First-principles data

Y2TiIr3 (space group P63/mmc)
functional: r2SCAN
absorption of a small sphere in water (400 to 700 nm): 12 μm²/μm³
absorption of a small sphere in water (700 to 1350 nm): 4.5 μm²/μm³

NbP2Se6 (space group P1, triclinic)
functional: r2SCAN+rVV10
electron mass within layers: 1.6 m_e
electron density of states mass: 2.0 m_e
effective density of conduction states at 300 K: 7e+19 per cm³
distance to the next conduction band of its spin: 0.08 eV
distance to the conduction bottom of the other spin: 0.16 eV
hole mass: 3.3 m_e

PtRhTe6 (space group R-3, rhombohedral)
functional: r2SCAN+rVV10
width of hyperbolic range: 0.00 eV
mean interband ε2 from 800 to 2500 nm: 41

LaBiSe (space group I4/mmm, tetragonal)
functional: HSE06
calculated band gap: 0.00 eV

Zr5Pb3S (space group P63/mcm, hexagonal)
functional: r2SCAN
permittivity at 633 nm (ε1): 5.3
permittivity at 633 nm (ε2): 18

AgCoF4 (space group P-1, triclinic)
functional: r2SCAN+U
electron mass (at 4° from b): 26 m_e

LaZnBi2 (space group P4/nmm, tetragonal)
functional: r2SCAN+rVV10
colour CIELAB (L*): 81
colour CIELAB (a*): -1
colour CIELAB (b*): 2
colour CIELAB (C*): 2

(C6H10N2)Cl2 (space group P-1, triclinic)
functional: r2SCAN+rVV10
nearest neighbours (H–N): 1.04 Å
nearest neighbours (C–H): 1.08 Å
nearest neighbours (C–C): 1.39 Å
nearest neighbours (H–Cl): 2.12 Å

TaV5S2 (space group Immm)
functional: r2SCAN
resistivity times mean free path along worst axis: 48.6 ×10⁻¹⁶ Ω m²

Ni2FeTaO6 (space group R3, rhombohedral)
functional: HSE06
sizes of the largest moments within atomic spheres (Fe): 3.98 μB
sizes of the largest moments within atomic spheres (Ni): 1.71 μB
sizes of the largest moments within atomic spheres (O): 0.13 μB

Bi2NiRhO8 (space group P2/m, monoclinic)
functional: r2SCAN+U
formation energy: -1.00 eV per atom

AuAl (space group Pnma, orthorhombic)
functional: r2SCAN
reflectance (450 nm): 64 %
reflectance (550 nm): 62 %
reflectance (633 nm): 66 %
reflectance (650 nm): 67 %

SrLu2Se4 (space group Pnma, orthorhombic)
functional: r2SCAN+rVV10
volume: 26.3 Å³ per atom

PdAu6Zn2 (space group C2/m, monoclinic)
functional: r2SCAN
states at Fermi level with spin-orbit coupling: 0.31 per eV per atom

Mg14GaSb (space group Amm2, orthorhombic)
functional: r2SCAN
field gradient Vzz (Ga): 7.40 ×10²¹ V/m²
field gradient's asymmetry (Ga): 0.06
quadrupole coupling size (Ga): 30.6 MHz
highest NQR line (Ga): 15.3 MHz
field gradient Vzz (Sb): -4.17 ×10²¹ V/m²
field gradient's asymmetry (Sb): 0.49

copper selenite (CuSeO3) (space group Pbca, orthorhombic)
functional: r2SCAN
electron density of states mass: 6.0 m_e
effective density of conduction states at 300 K: 3.7e+20 per cm³
distance to the next conduction band of its spin: 0.00 eV
hole mass: 13 m_e
hole density of states mass: 13 m_e
effective density of valence states at 300 K: 1.2e+21 per cm³

NH4F·NH3 (space group Pca21, orthorhombic)
functional: r2SCAN+rVV10
volume: 8.2 Å³ per atom

NbNiPd (space group Pmmn, orthorhombic)
functional: r2SCAN
electrons per atom (filled shells, Nb 4d): 4.3
band centre from the Fermi level (filled shells, Nb 4d): -2.68 eV
electrons per atom (filled shells, Ni 3d): 8.8
band centre from the Fermi level (filled shells, Ni 3d): -2.03 eV
electrons per atom (filled shells, Pd 4d): 9.2
band centre from the Fermi level (filled shells, Pd 4d): -3.54 eV

Hf6CrAs2 (space group P-62m)
functional: r2SCAN
states at the Fermi level: 0.54 per eV per atom

Ca3Ga4 (space group Immm, orthorhombic)
functional: r2SCAN
states at the Fermi level per eV per atom of its element (Ca 3d): 0.40
states at the Fermi level per eV per atom of its element (Ga 4s): 0.008
states at the Fermi level per eV per atom of its element (Ga 4p): 0.59

Zr3Rh2Pd (space group P4/mmm)
functional: r2SCAN
interband ε2 (0.5 eV): 98
interband ε2 (0.75 eV): 43
interband ε2 (1 eV): 26
interband ε2 (1.25 eV): 18
interband ε2 (1.5 eV): 13
interband ε2 (2 eV): 9.0

KCuTcCl6 (space group P-31c, trigonal)
functional: r2SCAN+rVV10 shifted to the HSE06 gap
refractive index at 589 nm (across c): 1.06
refractive index at 589 nm (along c): 1.90

Sn7F16 (space group C2/c, monoclinic)
functional: r2SCAN+rVV10
nearest neighbours (Sn–F): 1.97 Å

KLi2Pu2O7 (space group C2/m, monoclinic)
functional: r2SCAN
nearest neighbours (Pu–O): 1.92 Å
nearest neighbours (Li–O): 1.98 Å
nearest neighbours (K–O): 2.85 Å